Computed values

[r2SCAN meta-GGA] bismuth oxysulfide (P-3m1): C11 = 152 GPa, C12 = 77.7 GPa, C13 = 82.0 GPa, C33 = 164 GPa, C44 = 57.7 GPa, C14 = -8.2 GPa
[r2SCAN+rVV10] AsP₃Te₄Y₈ (R-3m): resistivity–mean free path product along the worst axis = 45.6 ×10⁻¹⁶ Ω m²
[r2SCAN+U] Sr4Fe3InO12 (Im-3m): average Bader charge of Sr = 1.64 e, average Bader charge of Fe = 1.98 e, average Bader charge of In = 2.01 e, average Bader charge of O = -1.21 e
[r2SCAN meta-GGA] HfSb₂Ti₃ (I4mm): 5d-projected electron count per Hf site in the occupied bands = 3.3, occupied Hf 5d band centre relative to EF = -2.40 eV, 3d-projected electron count per Ti site in the occupied bands = 3.0, occupied Ti 3d band centre relative to EF = -1.34 eV, 5s-projected electron count per Sb site in the occupied bands = 1.5, occupied Sb 5s band centre relative to EF = -10.61 eV
[r2SCAN meta-GGA] Al₇Ga₆Y₄ (Im-3m): electric field gradient Vzz at Y = 5.80 ×10²¹ V/m², EFG asymmetry parameter η at the Y site = 0.00, electric field gradient Vzz at Ga = 2.86 ×10²¹ V/m², EFG asymmetry parameter η at the Ga site = 0.00, Ga quadrupolar coupling constant CQ (absolute value) = 11.8 MHz, maximum gallium nuclear quadrupole resonance (NQR) frequency = 5.91 MHz
[HSE06 hybrid DFT] CrI₆RbV (P312): calculated bandgap energy = 1.6 eV
[r2SCAN meta-GGA] TiP2O7 (Pa-3): C11 = 249 GPa, C12 = 77.7 GPa, C44 = 44.4 GPa
[r2SCAN meta-GGA] As₂Ca₂Cu (C2/m): E_form = -1.0 eV/atom